MnCoNbSi2 (space group #119)
functional: PBEsol
remark: not the ground state
atomic volume: 12.9 Å^3/atom

Zr2WSi2 (space group #127), ε_biax = +2.4% in the (001) plane, all other strains zero
functional: MACE-MPA-0 (machine-learned potential)
strain energy: 22.94 meV per atom
mean in-plane normal stress in the tension-positive convention: 8.566 GPa

MgHfNi4 (space group #216), (001) biaxial strain, ε = -3.6%
functional: r2SCAN
calculated band gap: 0.00 eV

AuSi6F5 (space group #63)
functional: PET-MAD-S 1.6+D3(BJ) (machine-learned potential)
atomic volume: 21.4 Å^3/atom

TlCuO2 (space group #194), (0001) biaxial strain, ε = +3%
functional: r2SCAN
unit-cell parameter a: 3.581 angstrom
unit cell dimension c: 11.47 angstrom
D_calc: 7.818 g/cm³
average nearest-neighbor distance ⟨d_NN⟩: 1.937 angstrom
minimum first-shell distance around O: 1.808 angstrom
longest O–neighbour distance in the first coordination sphere: 1.808 angstrom

Co2NiCuAl4 (space group #38)
functional: PBEsol
atomic volume: 11.8 Å^3/atom

YBO2Se (space group Cmc21), -1.2% uniaxial strain along [010]
functional: SG4
remark: doubtful
m_h* (harmonic average over directions): 0.681 m0

B5Al2Sb7 (space group #119)
functional: PET-OMat-S (machine-learned potential)
remark: without LO-TO splitting
top zone-centre optical mode: 572 cm^-1

Ti3Mo2 (space group #166)
functional: SOGGA11
formation enthalpy: -0.11 eV per atom

1T-PdSe2
functional: r2SCAN
unit-cell parameter a: 3.759 angstrom
unit cell dimension c: 5.029 angstrom
D_calc: 7.135 g/cm³
average nearest-neighbor distance ⟨d_NN⟩: 2.528 angstrom
minimum first-shell distance around Se: 2.528 angstrom
longest Se–neighbour distance in the first coordination sphere: 2.528 angstrom
observed: PdSe2 (distorted pyrite-type orthorhombic, Pbca): density = 6.77 g/cm³

HfV2In (space group #123)
functional: SCAN
remark: not the ground state; doubtful
formation enthalpy: 0.07 eV per atom

CdI2-type VTe2, +1% strain applied along the [0001] axis
functional: HSEsol
largest on-site spin moment: 1.792 Bohr magnetons

Cu2SiSeS2 (space group Cc)
functional: PBEsol
electron effective mass m*: 0.16 m0

Hf2VSe4Te2 (space group #8)
functional: r2SCAN+D3(BJ)
mean distance d_avg of the 6 nearest atoms from the V site: 2.636 angstrom

Sc4TiMnNi6 (space group #164)
functional: PBEsol
atomic volume: 14.0 Å^3/atom

ordered Cs0.5Rb0.5Cu2Cl2I (space group #6)
functional: HSE06
atomic volume: 29.6 Å^3/atom